DFT results

When ordered Ta₀.₅Nb₀.₅Si (space group R3̄m) is calculated with revPBE, the density of states at the Fermi level is 0.599 states/eV per atom and the mean Fermi velocity is 5.618 10⁵ m/s.
When AuCoMg (space group Amm2) (at a pressure of 10 GPa) is calculated with PBE, the density of states at the Fermi level is 0.726 states/eV per atom, the spin polarisation near the Fermi level is -51.59 % and the largest spin moment on one atom is 1.484 μB.
When Ti4Al2CN (space group P-3m1) is calculated with AM05, the density of states at the Fermi level is 0.498 states/eV per atom.
We ran LDA on NiFe₃O (space group Pm3̄m) (lattice fixed to that of Fe₃NiN) and found that its density of states at the Fermi level is 1.223 states/eV per atom, its spin polarisation near the Fermi level is -42.00 % and its largest spin moment on one atom is 1.873 μB.
When B2 MnNi (space group Pm3̄m) (at a pressure of 8 GPa) is calculated with PBEsol, the density of states at the Fermi level is 0.796 states/eV per atom, the mean Fermi velocity is 3.517 10⁵ m/s, the spin polarisation near the Fermi level is -69.15 % and the largest spin moment on one atom is 3.368 μB.
When Co₂PdPtSi₄ (space group Pm) is calculated with PBE, the density of states at the Fermi level is 0.229 states/eV per atom.
We ran PBEsol on ordered Mo₀.₅W₀.₅Sb (space group P3̄m1) (remark: doubtful) and found that its density of states at the Fermi level is 0.618 states/eV per atom and its mean Fermi velocity is 3.615 10⁵ m/s.
We ran WC on bcc Bi (at a pressure of 0.5 GPa) and found that its density of states at the Fermi level is 0.643 states/eV per atom and its mean Fermi velocity is 13.74 10⁵ m/s.
We ran PBE on CdI2-type IrTe₂ and found that its density of states at the Fermi level is 0.706 states/eV per atom and its mean Fermi velocity is 4.946 10⁵ m/s.
We ran PBEsol on WTiO4 (space group Cmmm) (+1% biaxial strain in the (010) plane) and found that its density of states at the Fermi level is 0.654 states/eV per atom.
When W is calculated with WC, the density of states at the Fermi level is 0.435 states/eV per atom.
We ran PBE on TiTaPb₂O₆ (space group Fm3̄m) and found that its density of states at the Fermi level is 0.278 states/eV per atom.
When Zr3Sc (space group Pm-3m) (+3.38% shear strain between [110] and [001]) is calculated with r2SCAN, the density of states at the Fermi level is 1.536 states/eV per atom, the energy relative to the unstrained cell is 3.178 meV/atom and the shear stress is 1.501 GPa.
We ran AM05 on ZnSiPBi (space group R3m) (at a pressure of 1.5 GPa) (remark: doubtful: the k-mesh, or the interpolation on it, may be too coarse) and found that its density of states at the Fermi level is 0.618 states/eV per atom and its mean Fermi velocity is 5.857 10⁵ m/s.
We ran PBE on GeInGaSe₄ (space group I4̄m2) (lattice fixed to that of GeBiGaSe₄) and found that its density of states at the Fermi level is 0.410 states/eV per atom.
When CuNi (space group P6̄m2) is calculated with PBEsol, the density of states at the Fermi level is 0.742 states/eV per atom.
When AuCs₂SbCl₆ (space group P4/mmm) (at a pressure of 3 GPa) is calculated with PBEsol (remark: doubtful), the density of states at the Fermi level is 0.133 states/eV per atom.
We ran r2SCAN on ZrCl (space group P6₃mc) and found that its density of states at the Fermi level is 1.331 states/eV per atom and its mean Fermi velocity is 2.782 10⁵ m/s.
We ran PBE on ZrCaSi₂ (space group Amm2) and found that its density of states at the Fermi level is 0.470 states/eV per atom and its mean Fermi velocity is 4.107 10⁵ m/s.
When Ni₂SiAs (space group Pmn2₁) is calculated with PBE (remark: doubtful), the density of states at the Fermi level is 0.453 states/eV per atom.
When ZrTiGe (space group Cmcm) (-2.4% biaxial strain parallel to (001)) is calculated with RPBE, the density of states at the Fermi level is 1.267 states/eV per atom, the energy relative to the unstrained cell is 16.97 meV/atom and the mean in-plane stress, positive in tension is -6.280 GPa.
We ran optB88-vdW on AuSbS₂ (space group C2/m) and found that its density of states at the Fermi level is 0.224 states/eV per atom and its mean Fermi velocity is 7.809 10⁵ m/s.
We ran SCAN on PO₂ (space group Fm3̄m) and found that its density of states at the Fermi level is 0.351 states/eV per atom and its mean Fermi velocity is 5.213 10⁵ m/s.
We ran PBE on C54 TiSi2 (space group Fddd) (-0.8% biaxial strain in the (010) plane) and found that its density of states at the Fermi level is 0.379 states/eV per atom, its energy relative to the unstrained cell is 2.666 meV/atom and its mean in-plane stress, positive in tension is -3.638 GPa.